Calculated properties

With ωB97X-D3(BJ), we obtain for the transition state of the gas-phase ligand exchange Pt(acac)2 + BCl3 → Pt(acac)Cl + BCl2OC(CH3)(CHC(CH3)(O)) (singlet path, step 1 of 2; acac: acetylacetonate) a B-O internuclear distance for the bond formed in going from reactants to products of 1.49 Å and a bond order (Mayer) of the B–O bond formed on going from reactants to products of 0.78.